DFT results

C4MoSi3 (Cm), (010)-oriented surface, 4.6-Å-thick slab by DFT-LDA (remark: doubtful: it includes the strain energy of another functional's geometry) => surface energy 2.5 J/m²
PPtS (P213), (110)-oriented surface, 8.2-Å-thick slab by rev-vdW-DF2 (remark: doubtful: it includes the strain energy of another functional's geometry) => surface energy 0.9 J/m²
AuNiSbSn (P3m1), (11-20)-oriented surface, 6.2-Å-thick slab by DFT (PBEsol) => surface energy 1.0 J/m²
lithium cadmium borate (LiCdBO3) (P-1), (001)-oriented surface, 5.5-Å-thick slab by HSE06 hybrid DFT => surface energy 0.3 J/m²